When MoN2Zr (space group #187) is calculated with SevenNet-0 (machine-learned potential) (remark: without LO-TO splitting), the highest zone-center phonon is 482 cm⁻¹.

When a neutral Mg vacancy (VMg) (next to 2 P and 2 Se) in Mg4P2Se (space group #123) (28-atom cell) is calculated with rSCAN, the density of states within about 0.4 eV of the Fermi level is 0.422 states/eV per atom.

When In4NSb3 (space group #215) is calculated with DFT-PBEsol, the formation energy is 0.09 eV per atom.

When a sheet of ZrTe2 (space group P-3m1) (4 layers) is calculated with r²SCAN+D3(BJ)+SOC, the density of states within about 0.2 eV of the Fermi level is 0.282 states/eV per atom.